Benchmark for cubic Rb3Bi

Density
- calculated, r2SCAN+rVV10: 4.4 g/cm³
- calculated, r²SCAN: 4.24 g/cm³
- calculated, HSE: 4.178 g/cm³
- calculated, GGA-PBEsol: 4.364 g/cm³
- expt.: 4.27 g/cm³ (cubic, X-ray density)

Lattice constant a
- calculated, GGA-PBEsol: 8.914 Å
- calculated, r²SCAN: 9 Å
- calculated, HSE: 9.045 Å
- expt.: 8.898 Å (Fe3Al type (D0_3))